Simulation summary

C (space group Fd$\bar{3}$m), substitutional titanium dopant (TiC), charge -1, spin 1/2, about D2d symmetry, nucleus: C with 4 C at 1.53 to 1.55 Å, 4.37 Å from the atom with the most spin, mean of 8 alike by HSE => principal ¹³C hyperfine value (smallest in size) 2.50 MHz, principal ¹³C hyperfine value (middle in size) 2.57 MHz, principal ¹³C hyperfine value (largest in size) 3.23 MHz, core-polarization part of the isotropic ¹³C hyperfine coupling 0.04 MHz
NaCu$_4$Sb$_2$ (space group R$\bar{3}$m), r2SCAN structure by PBEsol + Boltzmann transport with a constant mean free path (remark: not checked against measurements) => transverse orbital magnetoresistance Δρ/ρ (averaged over three axes, with field times mean free path at 100 T nm) 2.1 %, transverse orbital magnetoresistance Δρ/ρ (averaged over three axes, with field times mean free path at 1000 T nm) 60 %, longitudinal orbital magnetoresistance Δρ/ρ (averaged over three axes, with field times mean free path at 100 T nm) 1.4 %, longitudinal orbital magnetoresistance Δρ/ρ (averaged over three axes, with field times mean free path at 1000 T nm) 24 %
MoN (space group Pnma), substitutional tungsten on the molybdenum site (WMo) by r²SCAN => Bader charge of W 1.75 e, magnetic moment of W 0.0 μB, relaxation volume 0.4 Å³, shortest W-N distance 2.13 Å, shortest W-Mo distance 2.60 Å
Cl substituting for Al at the Σ5 (210)[001] symmetric tilt grain boundary in L1_2-Al$_3$Sc, one solute atom per 1.12 nm² by GGA-PBEsol (remark: not checked against measurements) => segregation energy from a substitutional site in bulk Al3Sc (negative if bound) (most stable site) -1.29 eV
loss of Cl⁻ from gaseous FeCl$_2$(CO)$_3$⁻ to give FeCl(CO)$_3$ by ωB97M-V//ωB97X-D3(BJ) (remark: not checked against measurements; far from the other functionals; a ground state's spin is unsure) => dissociation energy at 0 K 1.96 eV
isolated neutral Zr–Tl atom pair, lowest electronic state found, relative to the separate atoms by scalar-relativistic Hartree-Fock (remark: not checked against measurements; lacks spin-orbit coupling, which matters here) => interaction energy (1.8 Å apart) 14.07 eV, interaction energy (2 Å apart) 6.545 eV, interaction energy (2.2 Å apart) 2.636 eV, interaction energy (2.4 Å apart) 0.727 eV, interaction energy (2.6 Å apart) -0.106 eV
cubic SrTiO$_3$ (space group Pm$\bar{3}$m), substitutional antimony on the titanium site (SbTi), in the growth that favours it most, with chemical potentials relative to the elements of -0.52 eV for Sb and -6.19 eV for Ti by r2SCAN with HSE06 band edges + a hydrogenic model with r2SCAN's band mass (remark: not checked against measurements) => formation energy with Fermi level at valence band top (charge 0) 0.85 eV
the gas-phase reaction SiH3(NEt2) → SiH2(NEt2) + H by a collision-limit estimate on ωB97M(2)//PBE0-D3(BJ) (remark: not checked against measurements) => log10 of an upper bound on the high-pressure rate constant in s⁻¹ (200 °C) -24.4, log10 of an upper bound on the high-pressure rate constant in s⁻¹ (300 °C) -17.2, log10 of an upper bound on the high-pressure rate constant in s⁻¹ (400 °C) -12.1
AlMe2Cl adsorbed on fluorinated rutile GeO2(110), with 5.6 terminal F and 5.6 bridging F per nm², coverage 0.93 per nm², intact by RPBE-D3//r2SCAN+rVV10 (remark: not checked against measurements; the gap nearly closes, so it's sensitive to the cell and method; depends on the slab's thickness; at best metastable, as a reacted form is lower in r2SCAN+rVV10) => adsorption energy (against half a free [AlMe2Cl]2 molecule) -0.22 eV
lone rhodium atom on a free-standing one-layer 1H-WS$_2$ membrane with a small pore of two neighbouring missing S columns by rev-vdW-DF2 on r2SCAN+rVV10 geometries (remark: not checked against measurements) => barrier to pass through the sheet from where it lands 2.06 eV
amorphous mixed oxide of indium, gallium and zinc in the atomic proportions 10:1:1, O atom (bonded to 2 In, 1 Ga and 1 Zn; 2.43 Å from the defect) at interstitial H (charge -1; as H on metal; nearest metals In at 1.9 Å, In at 1.9 Å, In at 2.4 Å, Zn at 2.7 Å and In at 3.0 Å) by LAK on r2SCAN geometries (remark: such values missed their lab check; a learned potential made the glass; usually not the lowest form at this charge) => quadrupole coupling C_Q of ¹⁷O 2.13 MHz
a-SiO$_2$ (4.1 OH/nm²), band of the Si-O stretch of OH bonded to Si (mixed with the motion of the slab's own bonds; bend of OH bonded to Si; one mode per cell) at the reacting site after the step O-H* + O-SiCl3* → (O)2SiCl2* + HCl (earlier: SiCl4 binds at O-H and loses Cl as HCl), 1.5 nm² cell by GGA-PBEsol (remark: not checked against measurements; one small patch, and a learned potential made the glass; the product may have lower forms) => infrared intensity (per cell, field normal to the surface) 19 km/mol